bcc Mo(110) / Pnma Ru2Si(010) junction, stacking from bottom to top, 11:2 coincidence cell, strain ≤ 0.4%, close-packed rows rotated by 6° from one crystal to the next by RPBE (remark: the same calculation in r2SCAN missed its lab check; an idealized interface) → work of adhesion (between the lower Mo and the upper Ru2Si) 3.85 J/m²
gaseous C2H3F, name: fluoroethylene by ωB97X-D3(BJ) → Hirshfeld charge on the CH2 group 0.00 e, Hirshfeld charge on the CH group 0.09 e, Hirshfeld charge on the F atom -0.09 e
single Cu atom adsorbed on clean AlN(10-10), not reacted with the substrate by rev-vdW-DF2 (remark: the same calculation in r2SCAN+rVV10 missed its lab check) → binding energy against the free atom (positive if bound) 2.14 eV
Ir/TaN/Ir sandwich with fcc (111) metal and a 15-plane, Ta-terminated B1 TaN(111) interlayer, bottom-up layer order, 4:3:4 surface meshes in the common cell, largest strain 0.7%, in-plane misorientation of close-packed rows 30° between layers 1 and 2 and 30° between layers 2 and 3, crystal axes of the two leads aligned by DFT (PBEsol) (remark: the same calculation in r2SCAN missed its lab check; an idealized interface; a lower structure may exist) → work of adhesion (between the TaN and the upper Ir) 6.32 J/m²
cubic In2O3, P(O), q = +1, P relaxed off-site, no electron–phonon scattering, defect density 1e20 cm⁻³ by PBEsol (partly with r²SCAN force constants) + T-matrix and Boltzmann transport (remark: the same calculation in r2SCAN missed its lab check on dopants that give free carriers; the defect's scattering is probably a little low) → lattice thermal conductivity at 300 K (with only the defect's force-constant change) 9.61 W/(m K)
N-doped rutile TiO2 (2 N on O sites and 1 O vacancy per 8 formula units), lowest-energy configuration found, zero stress, space group Imm2 by r²SCAN+rVV10 (remark: not checked against measurements) → mean bond length of Ti 1.941 Å, shortest bond of Ti 1.750 Å, effective coordination number of Ti 5.4, largest displacement of Ti from its ideal site 0.41 Å, largest displacement of O from its ideal site 0.08 Å, largest displacement of N from its ideal site 0.19 Å
C (Fd-3m, no. 227), F(i), in the q = +1 charge state by PBEsol (partly with r²SCAN force constants) + T-matrix (remark: not checked against measurements; from a small supercell, whose images affect the defect strongly; rough, as an atom is too loosely held to be harmonic) → resonant phonon-scattering frequency 2.4 THz
P42/nmc-phase Hf0.5Zr0.5O2 whose cation sites are 6.25% Sc and whose O sites are 1.56% vacant, the vacancies compensating the dopant, lattice-matched to the polar phase's (111) plane under -3% biaxial strain, own minimum-energy orientation, cation disorder from a single Hf15Zr15Sc2O63 SQS by DFT (r2SCAN) (remark: not checked against measurements; the tetragonal cell is distorted, and is tetragonal only on average) → mean optical permittivity 4.71